Simulation summary

monoclinic La2Y3LuO9 (Cm), neutral missing Y atom (v(Y)) (site 2 of 3), pure-element reservoirs, 30-atom supercell by GGA-PBE → formation energy E_f 12.2 eV
GaAlO3 (Cm), neutral Al-on-Ga antisite (4-fold site), 30-atom cell, from the pure elements by MACE-MPA-0 (machine-learned potential) → formation energy E_f -2.9 eV
orthorhombic IrMoO5 (Amm2), neutral missing Ir atom (v(Ir)), pure-element reservoirs, 28-atom supercell by r²SCAN (remark: doubtful: it includes the strain energy of another functional's geometry) → formation energy E_f 2.5 eV
cubic FeSiAs (F-43m), neutral As antisite on the Si site (As(Si)), pure-element reservoirs, 24-atom supercell by revTPSS (remark: doubtful: it includes the strain energy of another functional's geometry) → formation energy E_f 0.3 eV
orthorhombic TiMoSi2 (Pmn2_1), neutral Mo antisite on the Ti site (Mo(Ti)), pure-element reservoirs, 32-atom supercell by GGA-PBEsol (remark: doubtful: it includes the strain energy of another functional's geometry) → formation energy E_f 1.1 eV
LuTiSi (P4/nmm), neutral O interstitial, 24-atom cell, from the pure elements by r²SCAN → formation energy E_f -4.9 eV
TaSi3C2Ge2 (Pm), neutral Si-on-Ge antisite (2-fold site), 32-atom cell, from the pure elements by PET-OMAD-S (machine-learned potential) → formation energy E_f 0.1 eV
cubic Ge3N4 (I-43d), neutral missing N atom (v(N)), 28-atom supercell, Ge-rich conditions by GGA-PBEsol → formation energy E_f 2.4 eV
rhombohedral ordered K0.5Na0.5I (R-3m), neutral missing K atom (v(K)), pure-element reservoirs, 28-atom supercell by SevenNet-l3i5+D3(BJ) (machine-learned potential) → formation energy E_f 2.8 eV
rhombohedral LaYAl2O6 (R32), neutral Al antisite on the Y site (Al(Y)), pure-element reservoirs, 40-atom supercell by LDA (remark: doubtful: it includes the strain energy of another functional's geometry) → formation energy E_f 4.5 eV
Si5C3 (P-43m), neutral C interstitial, 32-atom cell, C-rich by r²SCAN (remark: doubtful) → formation energy E_f 1.6 eV
WMo7N8 (Pmm2), neutral Mo vacancy (site 1 of 5), 32-atom cell, from the pure elements by GGA-PBEsol → formation energy E_f 1.4 eV
CdZnO2 (Cm), neutral Cd vacancy, under +3% of biaxial strain in the (10-10) plane (on the ordered crystal's own axes), 36-atom cell, from the pure elements by GGA-PBE → formation energy E_f 4.5 eV
orthorhombic Ti2CN (Pmmn), neutral H at an interstitial site (H(i)), pure-element reservoirs, 32-atom supercell by GGA-PBEsol → formation energy E_f 1.3 eV
monoclinic Ga2Al5P2As5 (Cm), neutral As antisite on the P site (As(P)) (site 1 of 2), pure-element reservoirs, 42-atom supercell by SevenNet-0 (machine-learned potential) → formation energy E_f 0.2 eV
theta-Al2O3 (C2/m), neutral missing Al atom (v(Al)) (6-fold site), 30-atom supercell, O-rich conditions by MACE-MPA-0 (machine-learned potential) → formation energy E_f 4.7 eV